[r2SCAN] orthorhombic IrTi5 in Cmmm, #65: ΔHf = -0.38 eV per atom
[vdW-DF3-opt1] cubic Al2Pd in Fm-3m, #225: volume per atom = 17.3 Å³ per atom
[PET-OMat-S (machine-learned potential)] tetragonal Ru2YP2 in I4/mmm, #139, +1.12% shear strain between [100] and [001]: wavenumber of the lowest-lying optical phonon at the Brillouin zone centre (negative if imaginary) = 114.1 cm-1
[MACE-MPA-0 (machine-learned potential)] tetragonal ZrCdCs2O4 in I-4, #82: volume per atom = 23.4 Å³ per atom
[PET-OMAD-S (machine-learned potential)] B2 HfRu in Pm-3m, #221: bulk modulus K = 196 GPa
[HSE06] LuIn3GaN5 in R3m (remark: without LO-TO splitting): ω_max(Γ) = 685 cm-1
[PET-OMat-S (machine-learned potential)] monoclinic Pb2ZnBr5Cl in Cm, #8 (remark: without LO-TO splitting): ω_max(Γ) = 227 cm-1
[mTASK] monoclinic Pb4Se3S5 in Cm, #8: computed energy gap = 0.40 eV
[PBEsol] tetragonal Sn2CdMgP4 in I-4, #82: hole eff. mass (directional harmonic avg.) = 0.201 m_e, arithmetic mean of the Voigt and Reuss shear moduli = 27.71 GPa, Young's modulus (Voigt–Reuss–Hill average) = 72.45 GPa, C11 = 86.77 GPa, C12 = 50.61 GPa
[PET-OMAD-S (machine-learned potential)] monoclinic Nb2H in C2/m, #12: ΔHf = -0.18 eV per atom
[PBEsol] ZrSiC2 in P3m1, at 5 GPa (remark: without LO-TO splitting): ω_max(Γ) = 790 cm-1
[r2SCAN] trigonal SnFe5 in P-3m1, #164: ΔHf = 0.05 eV per atom